{"compound": "gaseous Cu(nacnac)(SMe2)", "system": "name: (dimethyl sulfide)(N,N'-dimethyl-2,4-pentanediiminato)copper", "method": "G0W0@ωB97X-D3(BJ)//ωB97X-D3(BJ)", "remark": "not checked against measurements", "binding energy of occupied level 25, counted from the highest, with levels of like energy grouped [eV]": 17.7, "binding energy of occupied level 26, counted from the highest, with levels of like energy grouped [eV]": 20.2, "binding energy of occupied level 27, counted from the highest, with levels of like energy grouped [eV]": 20.5, "binding energy of occupied level 28, counted from the highest, with levels of like energy grouped [eV]": 21.6, "binding energy of occupied level 29, counted from the highest, with levels of like energy grouped [eV]": 22.0, "binding energy of occupied level 30, counted from the highest, with levels of like energy grouped [eV]": 23.2}
{"compound": "gaseous Ni(iPr-amd)", "system": "name: (N,N'-diisopropylacetamidinato)nickel", "method": "G0W0@ωB97X-D3(BJ)//ωB97X-D3(BJ)", "remark": "not checked against measurements", "binding energy of occupied level 25, counted from the highest, with levels of like energy grouped [eV]": 14.1, "binding energy of occupied level 26, counted from the highest, with levels of like energy grouped [eV]": 14.4, "binding energy of occupied level 27, counted from the highest, with levels of like energy grouped [eV]": 15.0, "binding energy of occupied level 28, counted from the highest, with levels of like energy grouped [eV]": 15.7, "binding energy of occupied level 29, counted from the highest, with levels of like energy grouped [eV]": 16.4, "binding energy of occupied level 30, counted from the highest, with levels of like energy grouped [eV]": 17.0}